Computed values

1. monolayer PtSe2 on a polar monolayer of CuBiP2Se6, √3×√3 on 1×1 cells, rotated by 30°, the polar layer strained to fit, the polar layer's dipole away from PtSe2, which lies on its side without the Cu: HSE06-D3(BJ) on r2SCAN+rVV10 geometries (remark: not checked against measurements) ΔV (vacuum above minus vacuum below) -0.374 V
2. second intermediate in the aqueous cleavage of the Si-N bond of SiCl(OH)2-NHSiH3 (a cluster model of nitride with leftover Cl) by F⁻ with NH4⁺, 3 further explicit waters, etchant at 1 mol/L, its parts already together, associative path; at this point: adduct: B3LYP-D4/C-PCM Si–N distance to the leaving group 1.946 Å, interatomic distance between Si and F in the new bond 1.636 Å, ∠(new ligand–central atom–leaving group) 88 °
3. the reaction Co(CH2CHCH2)(CO)3* → Co(CO)3* + CH2CHCH2* on Si-terminated CoSi2(111) precovered with 8.1 Cl per nm², 1.49 nm² cell: harmonic transition-state theory on RPBE//rev-vdW-DF2 (remark: the surface itself rearranges; a lower path may have been missed; may be too fast, as any rise to the separated fragments isn't counted) log10 of the reactive sticking coefficient at 300 °C, neglecting site blocking by the layer -33.5
4. oxygen-vacancy–sulfur complex near the interface of an amorphous Al2O3 film on amorphous InGaZnO4, z = 2.4 Å into amorphous InGaZnO4, with z = 0 at interface 1: HSE06 (remark: one site in one model; the passivant doesn't stay bonded at the defect; this method missed its lab check) isotropic HFCC (33S) of the atom with the largest spin population, charge state +5 37.9 MHz